DFT results

| Crystal | System | Theory | Remark | Result |
|---|---|---|---|---|
| otherwise clean Si(001)-2×1 | reaction C(CH3)3* → H* + CH2C(CH3)2(g) (β-hydride elimination; the group's β H atom goes to a surface Si atom that is two bonds from its site) at the two atoms of one dimer (Si-C(CH3)3 and Si-H), 2.36 nm² cell | transition-state theory on HSE06-D3(BJ)//r2SCAN+rVV10 | not checked against measurements; a state with two lone dangling bonds may have a lower, spin-polarized form | log10 of the rate constant of crossing the barrier in s⁻¹ (400 °C) -1.4; log10 of the rate constant of crossing the barrier in s⁻¹ (600 °C) 2.0; log10 of the rate constant of crossing the barrier in s⁻¹ (800 °C) 4.1; log10 of the rate constant of crossing the barrier in s⁻¹ (1000 °C) 5.6 |
| a-SiO2 with Si-CH3 species at an areal density of 4.1 nm⁻² | etch step (*O)2Si(CH3)2 + HF(g) + H2O(g) → (*O)SiF(CH3)2 + *OH + H2O(g) (HF breaking the Si-O back bond, with H2O as the proton's relay), central Si with r(Si–O) = 1.64, 1.65 Å and r(Si–C) = 1.84, 1.85 Å before reaction, scissile bond 1.65 Å, A_cell = 1.45 nm² | transition-state theory on HSE06-D3(BJ)//r2SCAN+rVV10 with a ωB97M-V cluster correction | r2SCAN+rVV10 missed its lab check on barriers; a lower adsorbed state, with the proton already passed, may exist; may include the release of crowding strain; one patch of a glass that a learned potential made; one site of one small amorphous model | log10 of the rate constant of crossing the barrier in s⁻¹ (from the adsorbed state, 25 °C) -11.9; log10 of the rate constant of crossing the barrier in s⁻¹ (from the adsorbed state, 250 °C) -2.3; log10 of the rate constant of crossing the barrier in s⁻¹ (from the adsorbed state, 600 °C) 2.8 |
| clean Si(001)-(2×1) | reaction PH3(g) → PH2* + H* (dissociative adsorption) at neighbouring atoms of two dimers in one row (bare Ge and bare Ge), 2.36 nm² supercell | transition-state theory on r2SCAN+rVV10 | this method missed its lab check on barriers; a higher saddle may lie on the way; the adsorbed state is at another site; the path was followed in a higher electronic state | log10 of the rate constant of crossing the barrier in s⁻¹ (from the adsorbed state, 400 °C) 5.3; log10 of the rate constant of crossing the barrier in s⁻¹ (from the adsorbed state, 600 °C) 6.9; log10 of the rate constant of crossing the barrier in s⁻¹ (from the adsorbed state, 800 °C) 8.0; log10 of the rate constant of crossing the barrier in s⁻¹ (from the adsorbed state, 1000 °C) 8.7 |
| β-Si3N4(0001) with 6.0 OH and 6.0 NH per nm² | etch step (*N)2(*NH)SiF + HF(g) + H2O(g) → (*N)2SiF2···*NH2 + H2O(g) (HF adding across the Si-N back bond (to *NH), with H2O as the proton's relay), 1.50 nm² cell | transition-state theory on RPBE//r2SCAN+rVV10 | r2SCAN+rVV10 missed its lab check on barriers; a higher saddle may lie on the way; a lower path may exist; the surface is metastable, as it has a lower form | log10 of the rate constant of crossing the barrier in s⁻¹ (from the adsorbed state, 25 °C) -28.8; log10 of the rate constant of crossing the barrier in s⁻¹ (from the adsorbed state, 250 °C) -11.9; log10 of the rate constant of crossing the barrier in s⁻¹ (from the adsorbed state, 600 °C) -3.0 |
| stepped 4H-SiC(000-1) surface with bilayer steps, H-terminated except at the reaction site | reaction C3H8(g) → CH(CH3)2* + H* (dissociative adsorption) at two neighbouring atoms of a step's edge (bare Si and bare Si), 2.62 nm² supercell | transition-state theory on HSE06-D3(BJ)//r2SCAN+rVV10 | r2SCAN+rVV10 missed its lab check on barriers; a spin crossing wasn't calculated; a structure isn't fully relaxed | log10 of the rate constant of crossing the barrier in s⁻¹ (from the adsorbed state, 1100 °C) 10.3 |